Computed values

With r2SCAN, against HSE06's band edges, we obtain for P on S's site in PdSO4 (C2/c) a donor ionization energy of 3.15 eV, an acceptor ionization energy of the dopant of 1.46 eV and a deepest defect transition level, from the nearer of the VBM and CBM of 1.46 eV.
With r2SCAN+rVV10, against HSE06's band edges, we obtain for Be_Al in tetragonal Al2 Mg1 Se4 (I-4, No. 82) a donor ionization energy of 3.07 eV.
With r2SCAN, against HSE06's band edges, we obtain for H_i in monoclinic K1 O2 Sb1 (C2/c, No. 15) a donor ionization energy of 0.70 eV, an acceptor level of interstitial hydrogen above the valence-band maximum of 2.23 eV and a deepest defect transition level, from the nearer of the VBM and CBM of 0.70 eV.
Calculations on In_Sn in trigonal I6 Sn1 Th1 (P-31c, No. 163) with r2SCAN+rVV10, against HSE06's band edges yield a donor ionization energy of 2.29 eV, an acceptor ionization energy of 1.31 eV and a deepest defect transition level, from the nearer of the VBM and CBM of 1.31 eV.
Calculations on H_i in orthorhombic Cu1 Li3 Te2 (Ibam, No. 72) with r2SCAN, against HSE06's band edges yield a donor ionization energy of 1.94 eV, an acceptor ionization energy of 0.68 eV and a deepest defect transition level, from the nearer of the VBM and CBM of 0.68 eV.
Calculations on Te_I in rhombohedral I1 N1 Sr2 (R-3m, No. 166) with r2SCAN+rVV10, against HSE06's band edges yield a donor ionization energy of 2.17 eV, an acceptor ionization energy of 0.67 eV and a deepest defect transition level, from the nearer of the VBM and CBM of 0.67 eV.
With a hydrogen-like model (on r2SCAN's band mass), we obtain for interstitial H in CaB2C2 (I4/mcm) a donor ionization energy of 0.02 eV and a deepest defect transition level, from the nearer of the VBM and CBM of 0.02 eV.
With r2SCAN+rVV10, against HSE06's band edges, we obtain for H_i in rhombohedral As1 K3 Se4 (R3c, No. 161) a donor ionization energy of 0.99 eV, an acceptor level of interstitial hydrogen above the valence-band maximum of 1.27 eV and a deepest defect transition level, from the nearer of the VBM and CBM of 0.99 eV.